Calculated properties

According to B2GP-PLYP-D3(BJ)//ωB97X-D3(BJ), the gas-phase dissociative electron attachment e⁻ + SiCpCl3 → SiCpCl2⁻ + Cl (remark: not checked against measurements) has a thermochemical threshold energy at 0 K of 2.11 eV.

According to RPBE//r2SCAN+rVV10, the removal of one surface atom as Mo(g) on Cl/Mo(100) with 10.1 Cl atoms nm⁻² adsorbed on the originally clean surface (lateral cell area of 0.79 nm²) (remark: not checked against measurements; an upper bound; r2SCAN+rVV10's magnetism here may be an artefact) has a removal energy (at the easiest site found, with any ligands taken from the surface) of 6.28 eV.

At the r2SCAN ΔSCF level, the Sn-O pair (Sn_C–O_C) in cubic diamond (carbon) (charge -2, atom: Sn with 1 O at 1.82 Å and 7 C at 1.93 to 2.55 Å, part of the defect) (remark: such values missed their lab check, which had only other elements) shows a core-level Sn 3d binding-energy shift (relative to Sn on C's site at charge 0) of -2.48 eV, an initial-state part of the Sn 3d shift (relative to Sn on C's site at charge 0) of -2.58 eV and a final-state (screening) part of the Sn 3d shift (relative to Sn on C's site at charge 0) of 0.10 eV.

According to HSE06-D3//r2SCAN+rVV10, AlMeCl2 adsorbed on β-Si3N4(0001) with 6.0 NH2 and 6.0 NH per nm² (adsorbed without dissociation, 0.67/nm²) (remark: not checked against measurements; counts from the monomer, though the vapour can be largely dimers) has an adsorption energy (negative if bound) of -2.22 eV.

According to r²SCAN, a Ga atom (bonded to 4 O; 3.26 Å from the defect) at interstitial H (charge -1; as a hydroxyl; nearest metals Ga at 2.4 Å, Zn at 2.5 Å, Zn at 2.5 Å, Ga at 2.8 Å and In at 3.0 Å) in amorphous phase of In-Ga-Zn-O with 1:4:1 cation stoichiometry (remark: such values missed their lab check; a learned potential made the glass; it may ionize in a larger cell; metals trap two of the electrons, and in HSE06 such forms are almost never as stable as charge +1) has a quadrupole coupling C_Q of ⁷¹Ga of 24.2 MHz and a field-gradient asymmetry η of 0.60.

At the ωB97X-D3(BJ) level, gaseous Mo(NH2NH)(CO)2(NO) shows a dipole moment of 5.65 D.

At the scalar-relativistic r2SCAN level, the isolated neutral Sc–Cu diatomic system (lowest-lying state found, central collision (b = 0), energy in the centre-of-mass frame) (remark: not checked against measurements) shows a distance of closest approach (at 1000 eV) of 0.514 Å and a distance of closest approach (at 3000 eV) of 0.3488 Å.

At the PBEsol on r2SCAN+rVV10 geometries level, a free-standing (112) film of 8 cation layers cut from tetragonal (P42/nmc) ZrO2 (indexed on a 3.6 × 3.6 × 5.2 Å cell, with 3 HCl taken up on each face per 37 Å² cell) (remark: not checked against measurements) shows an energy of the crystal that it was cut from relative to the bulk monoclinic (P21/c) phase of 78.7 meV per cation.

At the r2SCAN+rVV10//rev-vdW-DF2 level, the loss of one H atom from adsorbed CH3N(CH)CH3 to the Cu(111) surface, leaving CH3N(C)CH3* and H* (remark: not checked against measurements) shows a reaction energy (each species adsorbed separately) of -0.17 eV.

According to DD-PBE0 on HSE06 geometries, the Al self-interstitial (Al_i) in sapphire (alumina) (charge 0, spin 1/2, about C3 symmetry, nucleus: O with 3 Al at 1.75 to 1.80 Å, 2.94 Å from the atom with the most spin, mean of 3 alike) (remark: the state is in doubt; the sign means little, as η is near 1) has a quadrupole coupling eQVzz/h of ¹⁷O of -3.48 MHz.

At the r2SCAN molecular dynamics level, one impact of a neutral 35 eV Ar atom on Si(100)-(2×1) with F-saturated dimers (1 F on each dimer Si) (incident along the normal, on a line that passes 1.31 Å from Si 2.5 Å below the top and 0.63 Å from Si 3.9 Å below the top, slab at 0 K, depths below the host's highest atom, negative above it) (remark: one trajectory, not a mean) shows a gain in potential energy (at 31.4 fs) of 2.10 eV, a gain in potential energy (at 36.7 fs) of 4.85 eV, a gain in potential energy (at 59.6 fs) of 18.33 eV, a gain in potential energy (at 69.5 fs) of 14.59 eV, a gain in potential energy (at 237.8 fs) of 16.80 eV and a gain in potential energy (at 360.8 fs) of 13.08 eV.

According to rev-vdW-DF2, SiF2I adsorbed on Si-terminated ZrSi2(021) (axes c < a < b) has a net Bader charge on the adsorbate of -0.45 e, a work function change on adsorption (one adsorbate per 0.92 nm²) of 0.07 eV and a highest harmonic wavenumber of the adsorbate of 872 cm-1.

According to scalar-relativistic LDA, the isolated neutral Ti–Au diatomic system (energies in the center-of-mass system, classical scattering by the repulsive branch of the lowest state identified) (remark: not checked against measurements) has a momentum-transfer cross section (at 100 eV) of 4.27 Å², a momentum-transfer cross section (at 300 eV) of 2.75 Å², a momentum-transfer cross section (at 1000 eV) of 1.56 Å² and a momentum-transfer cross section (at 3000 eV) of 0.841 Å².

According to r2SCAN+rVV10, wurtzite GaN co-doped with Zn (6.25% of cation sites) and W (2.08% of cation sites) (stress-free, Ga44Zn3WN48 SQS supercell, one configuration) has a mean Bader charge of Ga of 1.67 e, a mean Bader charge of Zn of 1.12 e, a mean Bader charge of W of 2.49 e and a mean Bader charge of N of -1.65 e.

At the DD-PBE0 level, one H atom captured in an O vacancy in a-InGaZnO_x (In:Ga:Zn = 1:1:2) (averaged across sites) (remark: a learned potential made the glass; not checked against measurements; leaves out levels buried in the valence band, so may be too shallow; some of its traps are shallow in r2SCAN, and may ionise in a larger cell) shows a filled Kohn-Sham defect level relative to the conduction band minimum (charge -1) of -1.80 eV.

At the rev-vdW-DF2 level, As substituting for one Ir atom at a depth of 2.2 Å in Ir(111) shows a height of As above the clean surface's top atoms of -1.98 Å, a displacement of As from the lattice site of 0.20 Å, a distance from As to the nearest Ir of 2.61 Å, a Bader charge of As of 0.48 e and a largest displacement of a host atom of 0.08 Å.